First-principles data

r²SCAN (our DFT code) gives oxygen on the (110) face of iron subjected to -4.9% strain an adsorption energy ΔE_O at θ = 1/4 ML of -3.62 eV, an adsorption energy of oxygen on increasing the coverage from 1/4 to 1/2 ML of -1.96 eV, a differential adsorption energy of oxygen on going from 1/2 to 1 monolayer of -1.18 eV and a ν⊥(O) at 1/4 ML of 501 cm-1.
PET-MAD (a learned potential) predicts that O on Ag–Au–Ag(111) under +10% strain has an adsorption energy ΔE_O at θ = 1/4 ML of -1.83 eV, an adsorption energy of oxygen on increasing the coverage from 1/4 to 1/2 ML of -0.844 eV, a differential adsorption energy of oxygen on going from 1/2 to 1 monolayer of 0.27 eV and a ν⊥(O) at 1/4 ML of 295 cm-1.
RPA (VASP) gives the Rh/Os/Pt(111) surface (one Rh layer) with adsorbed oxygen an adsorption energy ΔE_O at θ = 1/4 ML of -1.87 eV.
the mean of r²SCAN and BEEF-vdW predicts that O* on the Co(0001)-supported Ni monolayer has an adsorption energy ΔE_O at θ = 1/4 ML of -2.15 eV, an adsorption energy of oxygen on increasing the coverage from 1/4 to 1/2 ML of -1.19 eV, a differential adsorption energy of oxygen on going from 1/2 to 1 monolayer of 0.286 eV, a change in work function at a coverage of 1/4 monolayer of 1 eV, a ν⊥(O) at 1/4 ML of 496 cm-1 and an energy change on swapping the surface and subsurface layers under oxygen of -0.12 eV atom⁻¹.
the mean of r²SCAN and BEEF-vdW predicts that O on Ta–Ir–Ta(110) under -2% strain has an adsorption energy ΔE_O at θ = 1/4 ML of -5.24 eV, an adsorption energy of oxygen on increasing the coverage from 1/4 to 1/2 ML of -4.79 eV, a differential adsorption energy of oxygen on going from 1/2 to 1 monolayer of -4.00 eV, a change in work function at a coverage of 1/4 monolayer of -0.25 eV, a ν⊥(O) at 1/4 ML of 496 cm-1 and an energy change on swapping the surface and subsurface layers under oxygen of 1.3 eV atom⁻¹.
RPA (VASP) gives oxygen on the (0001) face of cobalt subjected to -2% strain an adsorption energy ΔE_O at θ = 1/4 ML of -2.76 eV, an adsorption energy of oxygen on increasing the coverage from 1/4 to 1/2 ML of -1.35 eV and a differential adsorption energy of oxygen on going from 1/2 to 1 monolayer of -0.186 eV.
PET-MAD (a learned potential) predicts that oxygen on a monolayer of Ti on Zr(0001) at +4% strain has an adsorption energy ΔE_O at θ = 1/4 ML of -7.38 eV, an adsorption energy of oxygen on increasing the coverage from 1/4 to 1/2 ML of -7.09 eV, a differential adsorption energy of oxygen on going from 1/2 to 1 monolayer of -6.02 eV and a ν⊥(O) at 1/4 ML of 460 cm-1.
PET-MAD (a learned potential) gives oxygen on the (0001) face of rhenium subjected to +1.5% strain an adsorption energy ΔE_O at θ = 1/4 ML of -5.04 eV, an adsorption energy of oxygen on increasing the coverage from 1/4 to 1/2 ML of -4.84 eV, a differential adsorption energy of oxygen on going from 1/2 to 1 monolayer of -3.91 eV and a ν⊥(O) at 1/4 ML of 532 cm-1.